Calculated properties

Crystal, Space group, System, Method, Result
AlInZr4, No. 187, -, LAK, DOS within ~0.2 eV of E_F 0.935 states/eV per atom
AuPd2V, No. 123, "+1.5% strain along [100], no Poisson relaxation", LDA, DOS within ~0.2 eV of E_F 0.887 states/eV per atom; Fermi-surface average of v_F 4.096 10⁵ m/s